Simulation summary

Crystal, Symmetry, Case, Method, Volume [Å³ per atom]
RuSSb, P1, no spin, r2SCAN+rVV10, 19.3
C32EuN32Ni8Zn7, P-42m, -, r2SCAN, 18.3